Calculated properties

Formula; Symmetry; Theory; Result
ScFe₂Ge₂; Pbcm; r2SCAN; "mean Bader charge (Sc) 1.55 e; mean Bader charge (Fe) -0.09 e; mean Bader charge (Ge) -0.69 e"
Y₂ScNi₂; C2/m; r2SCAN; "mean Bader charge (Y) 1.34 e; mean Bader charge (Sc) 1.24 e; mean Bader charge (Ni) -1.96 e"